Computed values

| Crystal | Space group | Functional | Volume [A^3/atom] |
|---|---|---|---|
| monoclinic Ga2BP3 | Cc | PET-OMAD-S (machine-learned potential) | 16.7 |